DFT results

With TASK, we obtain for a regular O atom (as a self-trapping site) near the interface of amorphous HfO2 on amorphous In3GaZn2O8 (1.3 Å from interface 1 in a-In3GaZn2O8, coordinated by 1 Hf and 2 In) (remark: one site in one model; one charge is only metastable; the glass itself may hold the carrier; the same calculation in HSE06 missed its lab check) a +2/+1 CTL referenced to the VBM of amorphous In3GaZn2O8 of -0.93 eV, a +2/0 CTL referenced to the VBM of amorphous In3GaZn2O8 of -0.93 eV and a +1/0 CTL referenced to the VBM of amorphous In3GaZn2O8 of -0.92 eV.
With HISS, we obtain for O interstitial near the amorphous Al2O3/amorphous In3GaZn2O8 interface (In3GaZn2O8 (amorphous), 2.8 Å in from interface 1, first coordination shell 1 In + 1 O + 1 Zn at defect charge +2 vs. 1 Al + 2 In + 1 Zn at -2) (remark: one site in one model; not converged with the cell's size; its depth differs with its charge; the same calculation in HSE06 missed its lab check) a 0/-2 CTL referenced to the VBM of amorphous In3GaZn2O8 of 2.06 eV.